Computed values

- Li$_{4}$Hg (I4/m): r2SCAN reflectivity at 450 nm 64 %, reflectivity at 550 nm 82 %, reflectivity at 633 nm 84 %, reflectivity at 650 nm 84 %